DFT results

| formula | case | method | remark | harmonic wavenumber [cm-1] |
|---|---|---|---|---|
| bare Si(001) slab with the (2×1) reconstruction | band of the C-Si stretch of SiH bonded to C and two Cl (mixed with the skeletal bend at C bonded to four Si; one mode per cell) at the reacting site after the step SiH2Cl2(g) → SiHCl2* + H* (at the two atoms of one dimer (bare Si and bare C)), 2.4 nm² surface cell | rev-vdW-DF2 | the product may have lower forms | 795 |